Computed values

* Hf₂CP (space group No. 164): DFT-PBEsol K0 186 GPa
* Y₃MgTl₂ (space group No. 164): DFT (LDA) K0 66 GPa
* LiHgAs (space group No. 216): DFT-PBEsol K0 53 GPa
* PbGe (space group No. 216): DFT-PBEsol K0 42 GPa